Simulation summary

PBE predicts that rutile SnO$_{2}$ has a computed smallest direct gap of 0.680 eV. In the lab, SnO2 (P42/mnm) shows a band gap of 3.7 eV (rutile, 0 K).
HSE06@PBE gives Sn$_{2}$GeSiO$_{8}$ in Cmmm (ε_[001] = -2.4%, uniaxial) a computed smallest direct gap of 3.440 eV.
GLLB-SC gives CaZnSeTe in R3m (remark: doubtful) a hole mass (harmonic mean over directions) of 0.406 m_e.
PBE gives Cd$_{2}$GeSiN$_{4}$ in P2$_{1}$ a hole mass (harmonic mean over directions) of 1.129 m_e.
PBEsol predicts that ordered Ga$_{0.2}$Al$_{0.8}$P in R3m (biaxially strained by +3% in the (0001) plane) has a computed band gap of 1.25 eV.
LDA predicts that Ta$_{3}$O$_{7}$F in Cmmm has a computed smallest direct gap of 2.771 eV.
MACE-MPA-0 (machine-learned potential) gives HfSe$_{2}$ in I-42d a volume of 33.9 Å³ per atom.
rigid-ion Morse (force field) gives ordered Ge$_{0.5}$Si$_{0.5}$O$_{2}$ in Cmmm (ε_[100] = +1.5%, uniaxial) a volume of 8.9 Å³ per atom.
PET-OMat-S (machine-learned potential) predicts that Li$_{3}$PS$_{4}$ in I-42m (ε_[110] = +1%, uniaxial) has an energy relative to the unstrained cell of 0.168 meV/atom and a uniaxial stress, positive in tension of 0.232 GPa.
PBE predicts that LaTiSi$_{2}$ in Pmn2$_{1}$ (biaxially strained by -0.5% in the (001) plane) has a density of states within about 0.2 eV of the Fermi level of 0.694 states/eV per atom, an energy relative to the unstrained cell of 0.761 meV/atom and a mean in-plane stress, positive in tension of -1.126 GPa.
PBEsol gives LaRu3As2 in P6/mmm a lattice constant a of 5.655 Å, a lattice constant c of 3.705 Å, a density of 9.580 g/cm³, a mean distance to the nearest neighbour of 2.602 Å, a shortest distance from La to its first shell of neighbours of 3.265 Å and a longest distance from La to its first shell of neighbours of 3.705 Å.
PBEsol predicts that HfWO5 in Pmma (at 5 GPa) has a lattice constant a of 7.304 Å, a lattice constant b of 3.798 Å, a lattice constant c of 6.159 Å, a density of 8.598 g/cm³, a mean distance to the nearest neighbour of 1.906 Å and a shortest distance from Hf to its first shell of neighbours of 1.941 Å.
BLYP predicts that WMoCu₅Ir in Amm2 has a density of states within about 0.2 eV of the Fermi level of 0.640 states/eV per atom.
r2SCAN gives MoReSe$_{4}$ in P-6m2 a density of states at the Fermi level of 0.439 states/eV per atom, a spin polarisation near the Fermi level of 96.82 % and a largest spin moment on one atom of 0.789 μB.
PBEsol predicts that ZrGeSi2O8 in C2 has a mean distance from the Zr site to its 4 nearest neighbours of 1.949 Å.
r2SCAN+D3(BJ) predicts that Mo₃ReS₄Te₄ in Pm has a lattice constant a of 5.950 Å, a lattice constant b of 3.287 Å, a lattice constant c of 13.09 Å, a density of 7.226 g/cm³, a mean distance to the nearest neighbour of 2.519 Å and a β of the conventional cell of 93.02 °.